crystal; space group; system; theory; remark; result
hydroxylated monoclinic HfO2(-111) with terminal and bridging OH densities of 2.3 and 2.3 nm⁻² respectively; -; band of the symmetric Mo-O stretch of O bonded to Hf and Mo (one mode per cell) at the reacting site after the step O-H* + MoO2Cl2 → O-MoO2Cl* + HCl, 1.3 nm² cell; r²SCAN+rVV10; "such values missed their lab check in r2SCAN+rVV10; the product may have lower forms"; "band position (harmonic approximation) 877 cm-1; harmonic wavenumber with deuterium substituted for hydrogen 877 cm-1"
quartz (silicon(IV) oxide); P3221; Ga substitutional on Si adjacent to interstitial K (Ga_Si–K_i), charge 0, atom: Ga with 4 O at 1.77 to 1.85 Å, part of the defect; r²SCAN; -; ground-state Bader charge of Ga 2.01 e